DFT results

karrooite (MgTi₂O₅), In_Ti center, 1 of 12 replaced / HSE06 / substitutional energy 7.82 eV
CrAl₇ (Fm3̄m, #225), neutral Heᵢ center, aluminum-rich, 32 atoms/cell / HSE06 (remark: doubtful: it includes the strain energy of another functional's geometry) / energy of formation 4.47 eV
TlCl₂Br (Cm, #8) / HISS+SOC / calculated lowest direct band-gap energy E_dir 3.330 eV
hexagonal ZrO (101̄1), 7.8 Å thick / HSE06 / calculated VBM–CBM gap 0.00 eV
Mo₂Ru₃Co₃ (P6̄m2, #187), Cr_Mo center (site 2 of 2), 1 of 6 replaced / PBEsol / D(E) averaged from about 0.4 eV below to about 0.4 eV above EF 0.976 states/eV per atom
ScTl5S4 (C2/m), sheet, 1 layer / LDA / electron affinity (EA) 4.23 eV
IrSi (100) (P2₁/c, #14), 8.4 Å thick / optPBE-vdW / D(E) averaged from about 0.2 eV below to about 0.2 eV above EF 0.479 states/eV per atom
LaIrSiP (P4/nmm, #129), Co_Ir center, 1 of 8 replaced / PBEsol / substitutional energy 0.85 eV